{"formula": "Mg2Sn2As3", "sg": "R3m", "case": "(11-20) surface, 10.1 Å film", "xc": "DFT (PBE)", "nearest-neighbor distance averaged over all atoms [Å]": 2.655, "separation of the film's two opposite outermost atomic planes [Å]": 8.710, "minimum interatomic distance [Å]": 2.563}